First-principles data

the wet-etch step in which aqueous H$_2$PO$_4$⁻ breaks the Al-O bond of the Al$_2$O$_3$ cluster model Al(OH)$_2$(H$_2$O)-OAl(OH)$_2$(H$_2$O) (3 further explicit waters, etchant at 1 mol/L, a path on which the metal first binds the new group) was studied in r2SCAN-D4/SMD//B3LYP-D4 (remark: this method missed its lab check; the change with temperature is unreliable; the metal has fewer neighbors than in many solids, so may react far more easily than its film; the metal may hold too few waters; ωB97M-V's barriers on metals are below measured ones; forms with a further bridge, which can be much lower, were left out), where its base-10 logarithm of the per-bond Eyring rate in s⁻¹ at 80 °C and an etchant concentration of 1 mol L⁻¹ equals 7.1 and its base-10 logarithm of the per-bond Eyring rate in s⁻¹ at 160 °C and an etchant concentration of 1 mol L⁻¹ equals 8.1. Pca2₁ HfO$_2$ with 3.12% Sr on cation sites, compensated by vacancies on 1.56% of O sites ((001) film at -2% biaxial strain, one quasi-random Hf31SrO63 cell, uniform polarization reversal through the tetragonal structure) was studied in HSE06 on r2SCAN+rVV10 geometries (remark: not checked against measurements; the tetragonal structure is distorted), where its ferroelectric switching energy barrier equals 72.4 meV per formula unit. Within r2SCAN+rVV10, a polar o-phase (Pca21) Hf$_{0.5}$Zr$_{0.5}$O$_2$ (001) film with 6 layers of metal ions and vacuum on both sides (polar axis c, Hf and Zr in alternate planes, 1×2 cell, with 1 × (O²⁻ added on the positive face and O²⁻ taken off on the negative face) per 53 Å² cell) (remark: not checked against measurements) is found to have an energy of the parent bulk crystal relative to the bulk monoclinic (P21/c) phase of 39.3 meV per cation. Within r2SCAN ΔSCF, a Ga atom (neighbours O at 1.79, 1.83, 1.83 and 1.89 Å; nearest metal Ga at 3.08 Å; 3.79 Å from the defect) at interstitial H (charge +1; as a hydroxyl; nearest metals Ga at 2.4 Å, Zn at 2.5 Å, In at 2.7 Å, Ga at 2.8 Å and In at 3.1 Å) in amorphous InGaZnO$_4$ (a-InGaZnO$_4$) (remark: not checked against measurements; a learned potential made the glass; without the cell's charged background, about 0.2 eV higher per unit of positive charge) is found to have a ΔBE(Ga 2p) relative to the Ga mean in the defect-free film of 0.25 eV. Within LAK on r2SCAN geometries, an O atom (bonded to 3 In; to 4 In without the defect; 1.92 Å from the defect) at interstitial H (charge -1; as a hydroxyl; nearest metals In at 2.6 Å, In at 2.6 Å, In at 2.6 Å, In at 2.8 Å and In at 3.1 Å) in amorphous In-Ga-O with In:Ga = 3:1 (remark: such values missed their lab check; a learned potential made the glass; it may ionize in a larger cell; metals trap two of the electrons, and in HSE06 such forms are almost never as stable as charge +1; includes a lasting rearrangement of the glass; the sign means little, as η is near 1) is found to have a NQCC C_Q for ¹⁷O of -3.12 MHz. Within DFT-PBEsol, polar orthorhombic (Pca21) Hf0.5Zr0.5O2 with Ce on 6.25% of the cation sites ((111) film at -2% biaxial strain, one quasi-random Hf15Zr15Ce2O64 cell) (remark: not checked against measurements) is found to have a mean static dielectric constant at fixed strain of 24.5, a static dielectric constant normal to the film at fixed strain of 26.0, a one third of the trace of the optical dielectric tensor of 5.50, an ε$_{aa}$(0) at fixed strain, a being the long axis of 21.3, a strain-clamped static dielectric constant ε$_{bb}$ of 26.3 and a polar-axis (c) static dielectric constant, strain-clamped of 26.0. wurtzite Al0.75Sc0.25N with C on 4.17% of the anion sites and O on 4.17% of the anion sites (stress-free, one quasi-random Al36Sc12C2N44O2 cell) was studied in DFT-PBEsol (remark: not checked against measurements), where its unit-cell dimension a equals 3.244 Å and its lattice parameter c equals 4.937 Å. Within DD-PBE0 on HSE06 geometries, interstitial Ni in monoclinic HfO2 [P21/c] (charge +1, spin 1/2, about Ci symmetry, nucleus: Hf with 7 O at 2.08 to 2.24 Å and 1 Ni at 2.48 Å, 2.48 Å from the atom with the most spin, mean of 2 alike) (remark: hardly checked against measurements for such a metal; the isotropic part lacks core polarization) is found to have an isotropic hyperfine coupling constant of ¹⁷⁷Hf of -8.59 MHz and a ¹⁷⁷Hf dipolar HFC A$_{dip}$ (A∥ = A$_{iso}$ + 2A_dip) of -0.66 MHz. Within scalar-relativistic PBE0, a pair of neutral Na and Xe atoms in vacuum (lowest electronic state found, relative to the separate atoms) (remark: not checked against measurements) is found to have a pair potential V(r) at r = 1.2 Å of 51.00 eV, a pair potential V(r) at r = 1.3 Å of 36.84 eV, a pair potential V(r) at r = 1.4 Å of 27.06 eV, a pair potential V(r) at r = 1.5 Å of 19.97 eV, a pair potential V(r) at r = 1.6 Å of 14.71 eV and a pair potential V(r) at r = 1.8 Å of 7.851 eV. the second transition state in the aqueous cleavage of the Si-O bond of SiF3-OSi(OH)3 (a cluster model of SiO2) by HF with acetic acid (3 further explicit waters, etchant at 1 mol/L, its parts already together, associative path; at this point: Si-O forms) was studied in ωB97M-V/SMD//B3LYP-D4, where its Si(central)–O(leaving) Wiberg index equals 0.64, its IAO-derived charge of the silicon center equals 2.04 e, its leaving-oxygen IAO charge equals -1.02 e and its Wiberg index for the partially formed Si-O bond equals 0.08. Cu migration by the interstitial mechanism in zinc-blende AlAs [F-43m] (path: the lowest for long-range travel, charge +1) was studied in DFT-PBEsol (remark: not checked against measurements), where its migration barrier E$_m$ equals 0.34 eV, its ΔV$_m$ (> 0 if the migration barrier rises under compression) equals -0.8 Å^3, its rate of change of the diffusion barrier with equibiaxial tensile strain in the (001) plane equals 4 meV/%, its min. dE_m/dε over orientations (uniaxial stress ∥ [110], tensile ε > 0) equals 1 meV/% and its (∂E$_m$/∂ε)_max over orientations, uniaxial stress along [110], tension positive equals 3 meV/%. adsorbed COS on hydroxylated anatase-TiO$_2$(001), 4.7 terminal OH/nm² (coverage 0.78 per nm², intact) was studied in r2SCAN+rVV10 (remark: the real surface's reconstruction is left out), where its shortest O-H···O hydrogen bond length, from surface H to acceptor O equals 2.09 Å, its maximum adsorption-induced S–C bond length change equals -0.004 Å and its maximum adsorption-induced C–O bond length change equals 0.003 Å. the gas-phase electron-impact dissociative ionization e + IrFCl$_3$ → IrFCl$_2$⁺ + Cl + 2e was studied in ωB97M-V//ωB97X-D3(BJ) (remark: not checked against measurements; a ground state's spin is unsure), where its minimum energy thermochemically required for the reaction at 0 K equals 12.20 eV. An ordered monolayer of the phosphonic acid C2H7O3P (R-PO(OH)2 → RPO3H* + ½ H2, R = ethyl) on bare W(110) (4.04 molecules per nm², 2 per cell) was studied in rev-vdW-DF2 (remark: this kind of calculation missed its lab check; such changes were mostly too negative), where its ΔWF upon coating equals -2.99 eV. the process CoH$_2$(g) + e⁻ → CoH(g) + H⁺(g) + 2e⁻ was studied in CCSD(T)//ωB97X-D3(BJ) (remark: not checked against measurements; spin-contaminated), where its minimum energy thermochemically required for the reaction at 0 K equals 16.13 eV. Within transition-state theory with Eckart tunneling on CCSD(T)//ωB97X-D3(BJ), the vapor-phase conversion of MoOF$_4$ and SiH$_2$Cl$_2$ into MoH(O)F$_3$ and SiHCl$_2$F by exchange of ligands (remark: not checked against measurements; its basis overbinds saddles with such heavy atoms, so the barrier is probably too low) is found to have a log10(k$_∞$/cm³ molecule⁻¹ s⁻¹) at 100 °C of -24.6, a log10(k$_∞$/cm³ molecule⁻¹ s⁻¹) at 200 °C of -22.5, a log10(k$_∞$/cm³ molecule⁻¹ s⁻¹) at 300 °C of -21.1 and a log10(k$_∞$/cm³ molecule⁻¹ s⁻¹) at 400 °C of -20.2. acetylacetone (enol) adsorbed on a free monolayer of MoS2 (coverage 0.72 per nm², intact) was studied in RPBE-D3//r2SCAN+rVV10 (remark: not checked against measurements), where its adsorbate binding energy E$_b$ (more negative = stronger binding) equals -0.55 eV. Within r2SCAN+rVV10, perovskite SrTiO3 with 7 Ba for Sr in 8 formula units (one quasi-random cell, stress-free, space group R3m) (remark: not checked against measurements) is found to have an ECoN(Sr) of 11.7, a maximum displacement d$_{max}$ of Sr from its ideal site of 0.13 Å, an avg. bond distance for Ti of 1.954 Å, a minimum bond length around Ti of 1.875 Å, an ECoN(Ti) of 5.3 and a maximum displacement d$_{max}$ of Ti from its ideal site of 0.19 Å. a-SiO$_2$/a-InGaZnO$_4$ interface with a nearby oxygen vacancy (0.8 Å into the amorphous InGaZnO4 from interface 1, total charge +2, reaction: among the atoms of H in the O vacancy + H on a nearby anion, a step that breaks In-O, Zn-O, Zn-O, O-H and Si-H and forms Ga-O, In-O, Zn-O, O-H and Si-H) was studied in r2SCAN + harmonic transition-state theory (remark: one path at one site in one model; a more direct path may be much lower; more than one step, with one saddle converged; the reactants have a lower arrangement; only H's modes are counted; no tunnelling; not checked against measurements), where its forward H/D kinetic isotope effect at 125 °C equals 1.2 and its forward H/D kinetic isotope effect at 400 °C equals 1.2. Within r2SCAN+rVV10, layered hexagonal (held flat) GaN with Zr on 12.5% of the cation sites and compensating vacancies on 4.17% of the cation sites (stress-free, one quasi-random Ga40Zr6N48 cell) is found to have an average AIM (Bader) charge of Ga of 1.69 e, an average AIM (Bader) charge of Zr of 2.34 e and an average AIM (Bader) charge of N of -1.70 e. the gas-phase reaction Mo(CO)5 + cyclo[NHSiH2NHSiH2] → MoH(cyclo[NSiH2NHSiH2])(CO)5 (second reactant: a molecular model of a silazane ring of two Si; surface modeled: silicon nitride) was studied in ωB97M-V//ωB97X-D3(BJ) (remark: not checked against measurements; a structure keeps a stray imaginary mode), where its enthalpic barrier at 298 K from infinitely separated reactants along the singlet reaction path equals 80.1 kJ mol⁻¹. cleavage of the PH(NCO)–H bond in gas-phase PH$_2$(NCO) was studied in ωB97M-V//ωB97X-D3(BJ) (remark: not checked against measurements), where its ΔE$_{diss}$(0 K) equals 3.24 eV. the gas-phase dissociative ionization e⁻ + TaCl2Br2 → TaClBr2 + Cl⁺ + 2 e⁻ was studied in CCSD(T)//ωB97X-D3(BJ) (remark: not checked against measurements; a ground state's spin is unsure), where its minimum energy thermochemically required for the reaction at 0 K equals 17.31 eV. Within HSE06 (partly with r2SCAN force constants) + T-matrix and Boltzmann transport, a Hf dopant on a C site in 3C-SiC (charge +2, Hf relaxed off the site, like an interstitial beside a vacancy, no free-carrier scattering, 1e20 defects/cm³) (remark: the same calculation in r2SCAN missed its lab check on dopants that give free carriers; the defect's scattering is probably a little low; may not be converged in the phonon mesh; from a small supercell, whose images affect the defect strongly) is found to have a κ$_{ph}$ at T = 200 K of 145 W/(m K), a κ$_{ph}$ at T = 400 K of 103 W/(m K) and a κ$_{ph}$ at T = 600 K of 82.2 W/(m K). Within r2SCAN-D4//ωB97X-D3(BJ), gaseous In(SiH3)2 (name: bis(silyl)indium) (remark: not checked against measurements) is found to have an IE_v of 6.97 eV, an adiabatic ionization energy (AIE) of 6.15 eV, a vertical electron affinity of 1.20 eV, an EA_ad of 1.94 eV and an anion vertical electron detachment energy (VEDE) of 2.39 eV. Within r2SCAN+rVV10 with PBEsol's Born charges and ε∞, an anatase cell of 8 TiO$_2$ units with 5 of its titanium atoms replaced by hafnium (one quasi-random cell, stress-free, space group P2, the ideal anatase cell's axes a ≤ b, single domain at 0 K and fixed strain) (remark: this method missed its lab check) is found to have a smallest principal value of the zero-frequency dielectric tensor of 16.5, a middle eigenvalue of ε$_{static}$ of 22.3 and a static relative permittivity ε$_r$ (maximum principal value) of 23.8. Within harmonic transition-state theory on r2SCAN+rVV10//rev-vdW-DF2, the reaction cyclo[CCCHCHCH]* → CCHCHCHC* on Al/Ir-terminated IrAl(110) (remark: the same calculation in rev-vdW-DF2 missed its lab check on barriers; the barrier may be too low, as DFT didn't follow the whole path) is found to have a lg(k$_{fwd}$/s⁻¹) at 200 °C of 4.3, a lg(k$_{fwd}$/s⁻¹) at 300 °C of 5.8, a lg(k$_{fwd}$/s⁻¹) at 400 °C of 6.9 and a common logarithm of the rate constant of the back reaction in s⁻¹ at 300 °C of 2.3. the 180° (110) domain wall of tetragonal PbTiO$_3$ (held at its room-temperature lattice) was studied in HSE06 on r2SCAN+rVV10 geometries (remark: not checked against measurements; may not be converged with the cell's length), where its domain-wall motion barrier per unit wall area equals 92.0 mJ/m². Within transition-state theory on HSE06-D3(BJ)//r2SCAN+rVV10, the reaction O-[C5H15N2Si]* + Hf(NMe2)4 → O-Hf(NMe2)3* + [C5H15N2Si]NMe2 (Hf(NMe2)4 = tetrakis(dimethylamido)hafnium) at a full inhibitor layer of tris(dimethylamino)(methyl)silane (bound by SiMe(NMe2)3 + H* → SiC5H15N2* + C2H7N; 1.4 per nm²), less one molecule per cell, on amorphous SiO$_2$ with 4.1 OH per 100 Å² of surface (1.45 nm² cell, gas at 10 Pa) (remark: not checked against measurements; one patch of a glass that a learned potential made; the slab has a lower form; with estimated vibrations) is found to have a log10 of the net rate per site in s⁻¹ at 150 °C, ignoring competing reactions of -14.1, a log10 of the net rate per site in s⁻¹ at 250 °C, ignoring competing reactions of -12.4 and a log10 of the net rate per site in s⁻¹ at 350 °C, ignoring competing reactions of -11.2. Within r2SCAN+rVV10, a single Ru adatom on Cu(100) under 3% of biaxial tension (remark: this method missed its lab check on metal adatoms; one such structure, met by chance) is found to have an adsorption energy from the free atom, once it has entered or rearranged the surface of -4.603 eV. A Si dopant on a N site in Ti$_2$N [P4$_2$/mnm] was studied in RPBE on r2SCAN geometries (remark: not checked against measurements), where its Si impurity formation energy, referenced to bulk Si and N$_2$ equals 4.65 eV. Within DFT (r2SCAN), an In atom (bonded to 5 O; 3.14 Å from the defect) at an O vacancy holding two H (charge +2; as one H on metal and a hydroxyl; the missing O was bonded to 1 In and 2 Ga; nearest metals Ga at 1.8 Å, In at 2.1 Å, Ga at 2.2 Å, In at 3.3 Å and Ga at 3.6 Å) in amorphous In-Ga-O with In:Ga = 1:2 (remark: not checked against measurements; a learned potential made the glass; the structure isn't a minimum in HSE06; without the cell's charged background, about 0.2 eV higher per unit of positive charge; with the core hole its sign may differ) is found to have a ΔE$_B$(In 1s, initial state) with respect to the pristine-film In average of 0.23 eV and an initial-state chemical shift of the In 1s XPS binding energy from the same atom's defect-free value of -0.05 eV.